First-principles data

trigonal TiV6Mo5 (#156) / r2SCAN meta-GGA / rigidity modulus: 67 GPa / modulus of elasticity in tension: 181 GPa
rhombohedral ZrTaC2 (#166) / linear response in r2SCAN / electron-phonon interaction constant λ: 0.58